cassiterite (tin dioxide), Nb_Sn-Zn_Sn pair, charge 0, spin 1/2, about Cs symmetry, nucleus: Nb with 6 O at 1.84 to 2.10 Å, part of the defect, 4.91 Å from the atom with the most spin by DD-PBE0 on HSE06 geometries (remark: not checked against measurements) → quadrupole coupling eQVzz/h of ⁹³Nb -30.9 MHz
baddeleyite (zirconia), Nb_Zr-v_O pair, charge 0, spin 1/2, on the O site with 4 Zr at a mean 2.21 Å, about C1 symmetry, nucleus: Nb with 6 O at 2.04 to 2.26 Å, part of the defect and with the most spin by PBEsol on HSE06 geometries (remark: not checked against measurements) → quadrupole coupling eQVzz/h of ⁹³Nb -74.4 MHz